Simulation summary

Q: What does GGA-PBEsol give for K2LiNiF6 (Fm-3m)?
A: The lattice parameter a is 7.874 Å.

Q: What does HSE give for an Ir-for-Ga substitution (Ir(Ga)) in wolframite-type GaTaO4 (P2/c) (25% Ir doping)?
A: The lattice parameter a is 4.572 Å, the lattice constant b is 5.610 Å, the cell length c is 5.016 Å, the ⟨dNN⟩ (dopant site, 6-fold coordination) is 2.037 Å and the ΔV_atom/V_atom is 1.211 %.

Q: What does r²SCAN give for Mn2IrCo2NiGa2 (P-4m2)?
A: The lattice parameter a is 4.124 Å and the cell length c is 5.813 Å.

Q: What does r²SCAN give for Ti4NiCu (P4/mmm)?
A: The lattice parameter a is 2.958 Å, the cell length c is 10.17 Å, the density ρ is 5.856 g/cm³, the average nearest-neighbor distance is 2.645 Å and the average distance from Cu to its 12 nearest neighbors is 2.780 Å.

Task: estimate the r²SCAN result for Pd substituting for Co in Fe7Co2PtNi4 (P2/m) (1 in 4).
Answer: lattice parameter a 5.851 Å, lattice constant b 3.477 Å, cell length c 8.233 Å, ⟨dNN⟩ (dopant site, 12-fold coordination) 2.610 Å and ΔV_atom/V_atom 1.002 %

Task: estimate the r²SCAN result for Zr2MoN3 (C2/m).
Answer: lattice parameter a 12.34 Å, lattice constant b 3.069 Å, cell length c 7.663 Å, density ρ 7.865 g/cm³, average nearest-neighbor distance 2.216 Å and lattice parameter β (conventional cell) 111.2 deg

Q: What does r²SCAN give for a Zr-for-Ta substitution (Zr(Ta)) (next to 12 Cr, 3 Hf and 1 Ta) in HfTa2Cr8Al (P3m1) (substitution level 1/6)?
A: The lattice parameter a is 4.886 Å, the cell length c is 7.973 Å, the ⟨dNN⟩ (dopant site, 16-fold coordination) is 2.930 Å and the ΔV_atom/V_atom is 0.756 %.

Task: estimate the GGA-PBEsol result for Ru3Ir2Co (P-3m1).
Answer: lattice parameter a 2.659 Å and cell length c 12.91 Å